First-principles data

formula & space group & system & method & remark & result \\
\hline
MnFe₄Al₃ & P4/mmm, #123 & - & DFT (LDA) & - & density of states within about 0.4 eV of the Fermi level 1.231 states/eV per atom; spin polarisation near the Fermi level 10.26 %; largest spin moment on one atom 1.513 μB \\
B2 CoGa & Pm-3m & Sn substituting for Ga, 1 in 16 & DFT (LDA) & - & density of states within about 0.4 eV of the Fermi level 0.662 states/eV per atom; spin polarisation near the Fermi level 1.52 %; net spin moment of the cell 0.718 μB; largest spin moment on one atom 0.052 μB \\
Cr & Im-3m & - & DFT-r2SCAN & - & density of states within about 0.4 eV of the Fermi level 0.670 states/eV per atom \\
BaRh₂SnAs & I4mm, #107 & antimony replacing arsenic, 1 in 5 & BEEF-vdW & - & density of states within about 0.4 eV of the Fermi level 0.543 states/eV per atom \\
La₄AgGa & P4/mcc, #124 & - & DFT-PBEsol & - & density of states within about 0.4 eV of the Fermi level 1.253 states/eV per atom \\
ordered Hf₀.₇₅Zr₀.₂₅CoNiIn & P4̄3m, #215 & - & DFT-HSE06 & - & density of states within about 0.4 eV of the Fermi level 0.146 states/eV per atom; spin polarisation near the Fermi level 80.83 %; largest spin moment on one atom 1.790 μB; energy of mixing from HfCoNiIn and ZrCoNiIn in the F-43m structure 0.052 meV/atom \\
CaHfNi₂ & P4/mmm, #123 & cadmium replacing calcium, 25% Cd & DFT-PBEsol & - & density of states within about 0.4 eV of the Fermi level 0.600 states/eV per atom \\
SrAgSi & P6₃/mmc, #194 & - & r2SCAN+rVV10+SOC & - & density of states within about 0.4 eV of the Fermi level 0.689 states/eV per atom \\
Y₆Si₂PTe₃ & C2/m, #12 & neutral tellurium vacancy (site 2 of 2), 36-atom cell & DFT-HSE06 & - & density of states within about 0.4 eV of the Fermi level 0.252 states/eV per atom \\
RhZn₂Ga & P4/mmm, #123 & neutral zinc vacancy, 32-atom cell & r2SCAN+rVV10 & - & density of states within about 0.4 eV of the Fermi level 0.373 states/eV per atom \\
ordered Hf₀.₅Ti₀.₅Ga₂Al₃ & I4̄2m, #121 & - & r2SCAN+D3(BJ)-ATM & - & density of states within about 0.4 eV of the Fermi level 0.382 states/eV per atom \\
In₈Ga & I4/mmm, #139 & - & DFT-r2SCAN & doubtful & density of states within about 0.4 eV of the Fermi level 0.378 states/eV per atom \\
MgCuIn4 & I4/mcm & neutral Cu-on-In antisite, 24-atom cell & DFT-r2SCAN & - & density of states within about 0.4 eV of the Fermi level 0.330 states/eV per atom \\
Sr₅Ga₅Bi & P6̄m2, #187 & - & DFT-PBEsol & - & density of states within about 0.4 eV of the Fermi level 0.322 states/eV per atom \\
Hf₃PdNiAuAl₃ & P3, #143 & - & DFT-r2SCAN & - & density of states within about 0.4 eV of the Fermi level 0.486 states/eV per atom \\
BeCu2SiSe4 & Amm2 & - & DFT (LDA) & - & density of states within about 0.4 eV of the Fermi level 0.193 states/eV per atom \\
ZrPd₃Ge₃Si & Pm, #6 & neutral germanium vacancy (next to 4 Ge, 5 Pd and 1 Zr), 32-atom cell & DFT-r2SCAN & - & density of states within about 0.4 eV of the Fermi level 0.483 states/eV per atom \\
Ca₂Pd₉Sb₄ & P3̄m1, #164 & yttrium replacing calcium, 16.7% Y & DFT-HSE06 & - & density of states within about 0.4 eV of the Fermi level 0.357 states/eV per atom \\
BaAgCuSb₂ & P4/nmm, #129 & - & DFT (LDA) & - & density of states within about 0.4 eV of the Fermi level 0.339 states/eV per atom \\
TiRhAs & Pnma & Mn substituting for Ti, 1 in 8 & DFT-PBEsol & - & density of states within about 0.4 eV of the Fermi level 0.549 states/eV per atom; spin polarisation near the Fermi level 11.64 %; net spin moment of the cell 3.152 μB; largest spin moment on one atom 3.404 μB \\
dhcp aluminum & - & - & DFT-r2SCAN & - & density of states within about 0.4 eV of the Fermi level 0.363 states/eV per atom \\
Ti₂Nb₄Co₇ & R3m, #160 & hafnium replacing titanium (15-fold site), 1 in 8 & DFT-PBEsol & - & density of states within about 0.4 eV of the Fermi level 1.245 states/eV per atom; spin polarisation near the Fermi level -5.85 %; net spin moment of the cell 7.244 μB; largest spin moment on one atom 0.813 μB \\
BaMoO₃ & P6₃/mmc, #194 & neutral oxygen vacancy (site 1 of 2), 40-atom cell & DFT-HSE06 & - & density of states within about 0.4 eV of the Fermi level 0.332 states/eV per atom \\
GdV₂O₄ & I4₁/amd, #141 & lanthanum replacing gadolinium, 1 in 4 & DFT-HSE06 & not the ground state & density of states within about 0.4 eV of the Fermi level 0.129 states/eV per atom; spin polarisation near the Fermi level 100 %; net spin moment of the cell 41 μB; largest spin moment on one atom 6.930 μB \\